At the PET-OMat-S (machine-learned potential) level, GaN (+2.4% isotropic strain within the (11$\bar{2}$0) plane) shows an energy difference ΔE with respect to the unstrained lattice of 15.38 meV per atom and a ⟨σ$_{∥}$⟩ (tension positive) of 8.416 GPa.
At the GFN1-xTB (tight binding) level, NiSi2 (space group Fm-3m) (-0.8% uniaxial strain along [001]) shows a softest optical mode frequency at q = 0 (negative if unstable) of 173.2 cm⁻¹.
At the PET-OMat-S (machine-learned potential) level, Pb$_{2}$STe (space group P4/mmm, tetragonal) (at 1 GPa) shows a volume of 31 A^3/atom.
According to SevenNet-0 (machine-learned potential), Se$_{3}$TeZn$_{4}$ (space group Cm, monoclinic) has a softest optical mode frequency at q = 0 (negative if unstable) of 48.31 cm⁻¹.
According to GGA-PBE, Au$_{7}$Ni (space group Fm$\bar{3}$m, cubic) has a volume of 17 A^3/atom.
At the GGA-PBEsol level, HfIr$_{2}$Si$_{4}$Ti (space group Pm, monoclinic) (-3% axial strain along [010] at fixed cross-section) shows an electronic DOS in a window of about ±0.2 eV centered on the Fermi energy of 0.544 states/eV per atom, an energy difference ΔE with respect to the unstrained lattice of 10.37 meV per atom and a σ$_{uniaxial}$ (tensile > 0) of -7.480 GPa.
At the WC level, CdS$_{2}$Zn (space group Pmn2$_{1}$, orthorhombic) shows a volume of 22 A^3/atom.
At the PET-MAD-S 1.6 (machine-learned potential) level, ε-NTa (space group P$\bar{6}$2m, hexagonal) shows a G$_{VRH}$ of 175.2 GPa, an E$_{Hill}$ of 434.1 GPa, an elastic tensor component C$_{11}$ of 492.6 GPa, an elastic tensor component C$_{12}$ of 211.0 GPa, an elastic tensor component C$_{13}$ of 116.0 GPa and an elastic tensor component C$_{33}$ of 623.6 GPa. Experimentally, NTa (P-62m) has a Young's modulus of 575.65 GPa (ε, 293 K).
According to GGA-PBE, FeSc$_{3}$Si$_{2}$ (space group Pnma, orthorhombic) has a volume of 18 A^3/atom.
According to GGA-PBEsol, GeMn$_{3}$ (space group Pm$\bar{3}$m, cubic) (lattice fixed to that of Ni$_{3}$Ge) has a ⟨d$_{NN}$⟩ of 2.493 Å and an average distance from the Mn site to its 12 nearest neighbors of 2.493 Å.
According to PBE+D3(BJ), ReMo$_3$S$_5$Se$_3$ (space group #156) (biaxially strained by +0.8% in the (0001) plane) has an out-of-plane strain ε$_{⊥}$ for the (0001) orientation of -0.293 %.
At the PET-OMat-S (machine-learned potential) level, L10 HgPd (+4.5% isotropic strain within the (001) plane) shows an energy difference ΔE with respect to the unstrained lattice of 12.40 meV per atom and a ⟨σ$_{∥}$⟩ (tension positive) of 1.705 GPa.
According to GGA-PBEsol, CGe$_{4}$Si$_{4}$Ta (space group Cm, monoclinic) has a mean distance between the Ta site and its first-shell neighbors of 2.042 Å.
At the GGA-PBEsol level, FeLiP (space group P4/nmm, tetragonal) (+3% axial strain along [001] at fixed cross-section) shows a softest optical mode frequency at q = 0 (negative if unstable) of 246.5 cm⁻¹.
At the PET-OMat-S (machine-learned potential) level, TaWC2 (space group P4/mmm) shows a volume of 11 A^3/atom.
At the PBE0 level, PbS (space group P6$_{3}$/mmc, hexagonal) (remark: doubtful: the run may have ended in a false, metastable or unconverged electronic or spin state) shows a calculated minimum direct band gap of 0.188 eV. Measurements on PbS (rocksalt, Fm-3m) find a smallest direct gap of 0.41 eV (300 K).